Simulation summary

Compound, Symmetry, Case, Functional, Average DOS within approximately ±0.2 eV of the Fermi level [states/eV per atom]
rhombohedral BaBiF6, R-3m, under 8 GPa, optB88-vdW, 0.360